Simulation summary

1. MoF₂(ads) → MoF(ads) + F(ads) on Mo(110) at an O precoverage of 6.2 nm⁻², 1.12 nm² cell: optB88-vdW//rev-vdW-DF2 (remark: this method puts whole depositions too far uphill; the layer rearranges into a higher form than its reference, and a lower one may exist) energy of reaction with all species adsorbed separately 0.03 eV
2. H-transfer step from adsorbed CH₃C(CH)OH to the Ru(0001) surface, CH₃C(CH)OH* → CH₃C(C)OH* + H*: optB88-vdW//rev-vdW-DF2 (remark: not checked against measurements) energy of reaction with all species adsorbed separately -0.45 eV